With detailed balance with unit sticking on r2SCAN+rVV10//rev-vdW-DF2, we obtain for C2H4 adsorbed on Al-terminated Ni2Al3(10-11) (remark: the same calculation in rev-vdW-DF2 missed its lab check on binding energies) a lg(k_des/s⁻¹) at T = 200 °C of -1.8, a lg(k_des/s⁻¹) at T = 300 °C of 1.4 and a lg(k_des/s⁻¹) at T = 400 °C of 3.6.